Simulation summary

Li₃SbO₆H₆Cl₂ [R3̄m, #166] by r2SCAN meta-GGA => incompressibility 31 GPa
AlLaBr₆ [P4₁22, #91], (100) surface by r2SCAN meta-GGA => surface formation energy 0.12 J m⁻²
Nb2Se3S3 [P-1] by r2SCAN meta-GGA => ρ 5.00 g/cm3, energy relative to competing phases 56 meV per atom, E_coh per atom 4.50 eV atom⁻¹
stannite-type ZnCu₂SiSe₄, H in an interstitial position (Hᵢ) by the study of a defect (r²SCAN, against HSE06's band edges) => defect formation energy for a midgap Fermi level, minimized over the allowed atomic chemical potentials 1.92 eV